compound  symmetry  system  functional  result
HfV3O8  Pmmm  Fe substituting for V (site 1 of 3), 1 in 9  r²SCAN  unit-cell parameter a 3.040 Å; unit-cell parameter b 6.432 Å; c-axis length 6.468 Å; mean distance between the dopant and its 6 nearest neighbours 2.007 Å; relative change in volume per atom 0.194 %
Cu₂Se₃SnTeZn  Cm  As(Te) center, 1 out of 4  r²SCAN  unit-cell parameter a 8.195 Å; unit-cell parameter b 8.096 Å; c-axis length 7.092 Å; mean distance between the dopant and its 4 nearest neighbours 2.421 Å; relative change in volume per atom -1.562 %
GeNiP₃  Cc  -  r²SCAN  unit-cell parameter a 5.279 Å; unit-cell parameter b 10.64 Å; c-axis length 6.134 Å
InB3P2As2  Amm2  Te substituting for As, 1 in 18  r²SCAN  unit-cell parameter a 3.517 Å; unit-cell parameter b 7.217 Å; c-axis length 10.31 Å; mean distance between the dopant and its 3 nearest neighbours 2.333 Å; relative change in volume per atom 1.011 %